{"compound": "EuCuGa3", "space_group": "I4mm", "method": "r2SCAN meta-GGA", "elastic modulus c11 [GPa]": 134, "elastic modulus c12 [GPa]": 23.2, "elastic modulus c13 [GPa]": 60.4, "elastic modulus c33 [GPa]": 114, "elastic modulus c44 [GPa]": 49.7, "elastic modulus c66 [GPa]": 42.8}